Simulation summary

Crystal & Symmetry & Case & Method & Remark & Result \\
\hline
La$_{2}$SbSe & - & thin film exposing the (11$\bar{2}$0) face, around 9 Å thick, {110} surface in the parent cubic setting & HSE06 & - & electron work function 3.08 eV \\
AgBC$_{4}$P$_{2}$N$_{2}$ & Cmm2, orthorhombic & - & HSE06 & doubtful: the cell and its end members may not have kept one structure & formation energy referenced to the P$\bar{4}$3m phases of AgBC$_{4}$N$_{4}$ and AgBC$_{4}$P$_{4}$ -31.39 meV atom⁻¹ \\
Cu$_{4}$ZnSn & F$\bar{4}$3m, cubic & As on the Sn site, 1 in every 4 substituted & HSE06 & doubtful & substitutional energy 0.56 eV \\
DyNi2Si2 & I4/mmm & - & PET-OMat-S (machine-learned potential) & - & E$_{form}$ -0.86 eV atom⁻¹ \\
MgZn$_{4}$O$_{5}$ & Immm, orthorhombic & - & rigid-ion Morse (force field) & - & K$_{0}$ 186 GPa \\
Ni$_{8}$CuAu & C2/m, monoclinic & - & PBEsol+SOC & - & electronic DOS in a window of about ±0.4 eV centered on the Fermi energy 1.468 states/eV per atom; max. atomic spin moment m$_{s}$ 0.620 Bohr magnetons; magnitude of the largest atomic orbital magnetic moment 0.049 Bohr magnetons \\
Na$_{4}$UO$_{5}$(001) surface & I4/m, tetragonal & 4.6 Å thin film & HISS+SOC & - & CBM depth below vacuum 1.08 eV \\
CsRb3TeSSe4 & Cm & - & HSE06 & - & mass density 3.885 g/cm3; average nearest-neighbor distance 2.822 angstrom; lattice parameter a 11.27 angstrom; unit cell dimension b 8.016 angstrom; c 8.195 angstrom; lattice parameter β (conventional cell) 92.38 deg \\
NbAu$_{2}$Ag & - & thin film exposing the (110) face, thickness ≈ 8 Å, Zn substituted for the outermost Ag & r2SCAN & - & electron work function 4.52 eV \\
BaLaZn$_{2}$Si$_{2}$ & P$\bar{3}$m1, trigonal & Rb on the Ba site, 25% Rb doping & HSE06 & - & electronic DOS in a window of about ±0.4 eV centered on the Fermi energy 0.358 states/eV per atom \\
cerium dioxide & - & thin film exposing the (111) face, thickness ≈ 9 Å, Se substituted for the outermost O & r2SCAN & - & ionization potential 7.01 eV \\
D019 Co3Pt & P63/mmc & - & LDA & - & electronic DOS in a window of about ±0.2 eV centered on the Fermi energy 0.805 states/eV per atom; spin polarization near E$_{F}$ -53.44 %; max. atomic spin moment m$_{s}$ 1.687 Bohr magnetons \\